First-principles data

AgYS<sub>2</sub>O<sub>8</sub> in C2/m
functional: mTASK
optical transition energy (median): 14.56 eV